- La2O3(0001) (hexagonal, hydroxylated, 10.0 OH/nm²), Zr atom (in C9H24N3Zr; bonded to 3 N, and to 2 O of the surface) of the adsorbed product of the step O-H* + Zr(NEtMe)4 → O-Zr(NEtMe)3* + HNEtMe, coverage 0.83 per nm²: r²SCAN+rVV10 (remark: one of several forms of this termination; the surface is metastable, as it has a lower form; the product may have lower forms) distance from Zr to its nearest bonded N neighbour 2.11 angstrom, longest Zr–N bond length 2.18 angstrom, distance from Zr to the nearest surface O atom 1.94 angstrom, largest Zr(adsorbate)–O(surface) bond distance 2.22 angstrom, height z (z = 0 at the top heavy atom of the adsorbate-free surface) 1.5 angstrom